First-principles data

Ru2ScP2 in #139; DFT-r2SCAN; E_form -1.04 eV atom⁻¹
ZnNi4Sr2As3 in #115; DFT-r2SCAN; E_form -0.63 eV atom⁻¹
In3Pd2Y2 in #12; DFT-r2SCAN; E_form -0.76 eV atom⁻¹
C13H18N6O in P-1; r2SCAN+rVV10; E_form -0.08 eV atom⁻¹
Ni9Sc2La in #166; DFT-r2SCAN; E_form -0.37 eV atom⁻¹
Sn2InS4 in #65; DFT-r2SCAN; E_form -0.53 eV atom⁻¹
IrEuGeH in #129; DFT-r2SCAN; E_form -0.77 eV atom⁻¹
FeCoS4 in #10; DFT-r2SCAN; E_form -0.47 eV atom⁻¹
MgLa3 in #139; DFT-r2SCAN; E_form -0.04 eV atom⁻¹
Zn3Pt12Co in #123; DFT-r2SCAN; E_form -0.31 eV atom⁻¹
Am6NpO12 in #148; r2SCAN+U; E_form -3.37 eV atom⁻¹
Cs2Cd3F8 in C2/m; DFT-r2SCAN; E_form -2.61 eV atom⁻¹